Computed values

Within r²SCAN, ordered CdSe0.2Te0.8 in No. 82 (remark: doubtful) is found to have a c-axis component of the lattice thermal conductivity tensor at 300 K of 4.721 W/(m K).